r2SCAN+rVV10 predicts that KTlIn2Br4 [P2/m] has a distance to the next valence band of 0.98 eV. r2SCAN+rVV10 gives C6H4BO2Cl [C2/c] a distance to the next valence band of 0.70 eV.